DFT results

Within AMSET without the carriers' screening of phonons (r2SCAN's bands fitted to HSE06's, with spin-orbit coupling), MgZnS2 [Pna21] (temperature: 300, bands: hse06, carriers: holes, doping: 19) is found to have a p-type Seebeck coefficient S (10¹⁹ cm⁻³, 300 K, AMSET) of 369 uV/K, an AMSET power factor S²σ at optimal hole doping at 300 K of 5.2 μW/(cm K²), a maximum p-type power factor along the best axis at 300 K from AMSET of 5.5 μW/(cm K²), a ratio of the maximum p-type power factor along the best axis to the worst-axis power factor at the same carrier concentration (AMSET, 300 K) of 1.1 and a dimensionless figure of merit at 300 K, optimized over hole concentration, for an assumed phonon thermal conductivity of 0.12. Zn2Sn2Sb3P [C2] was studied in AMSET without the carriers' screening of phonons (r2SCAN's bands fitted to HSE06's, with spin-orbit coupling), where its p-type Seebeck coefficient S (10¹⁹ cm⁻³, 300 K, AMSET) equals 172 uV/K, its Fröhlich scattering rate for holes in the pristine material at 300 K equals 6.1 per ps and its ratio of POP to total scattering rate for holes in the pristine crystal at T = 300 K equals 82 %. Within AMSET without the carriers' screening of phonons (r2SCAN's bands fitted to HSE06's, with spin-orbit coupling), tetragonal CdLaAsO [P4/nmm] (temperature: 300, bands: hse06, carriers: holes, doping: 19) is found to have a p-type Seebeck coefficient S (10¹⁹ cm⁻³, 300 K, AMSET) of 208 uV/K, an AMSET power factor S²σ at optimal hole doping at 300 K of 4.3 μW/(cm K²), a maximum p-type power factor along the best axis at 300 K from AMSET of 6.1 μW/(cm K²), a ratio of the maximum p-type power factor along the best axis to the worst-axis power factor at the same carrier concentration (AMSET, 300 K) of 7.8 and a dimensionless figure of merit at 300 K, optimized over hole concentration, for an assumed phonon thermal conductivity of 0.10. trigonal Cd2MgO3 [P-3m1] (temperature: 300, bands: hse06, carriers: holes, doping: 19) was studied in AMSET (r2SCAN's bands fitted to HSE06's, with spin-orbit coupling), where its p-type Seebeck coefficient S (10¹⁹ cm⁻³, 300 K, AMSET) equals 524 uV/K, its AMSET power factor S²σ at optimal hole doping at 300 K equals 164.8 μW/(cm K²), its maximum p-type power factor along the best axis at 300 K from AMSET equals 232.6 μW/(cm K²), its ratio of the maximum p-type power factor along the best axis to the worst-axis power factor at the same carrier concentration (AMSET, 300 K) equals 1.8 and its dimensionless figure of merit at 300 K, optimized over hole concentration, for an assumed phonon thermal conductivity equals 1.89.